First-principles data

A (100) slab of Cd₅S₂Te₃ (Imm2) (thickness t = 8.8 Å) was studied in HSE06, where its surface energy σ equals 0.24 J m-2.